When Os8Al in I4/mmm, #139 is calculated with r²SCAN-L, the near-Fermi-level density of states (DOS, window half-width ≈ 0.2 eV) is 1.139 states/eV per atom. We ran CHGNet 0.3.0 (machine-learned potential) on a sheet of ZrS2 (remark: without LO-TO splitting) and found that its top zone-centre optical mode is 301 1/cm. When MnPtS2 in R-3m, #166 (spins alternating (0001) planes) is calculated with PBEsol, the total magnetic moment per atom is 0.00 μB per atom. When VW2Se6 in P-31m, #162 is calculated with r²SCAN+rVV10, the volume per atom is 20.6 Å^3/atom. We ran r²SCAN on Ta8Ni in I4/mmm, #139 and found that its unit cell dimension a is 9.581 Å, its unit cell dimension c is 3.377 Å, its calculated density is 16.14 g/cm^3 and its nearest-neighbor distance averaged over all atoms is 2.791 Å. When C3H5AuClN in P21/m is calculated with optB88-vdW, the calculated minimum direct band gap is 3.617 eV. When AlGa4NSb4 in R3m, #160 is calculated with HSE06, the heat of formation is -0.02 eV atom⁻¹. When NbMoPt6 in P4/mmm is calculated with PBEsol, the calculated band-gap energy is 0.00 eV.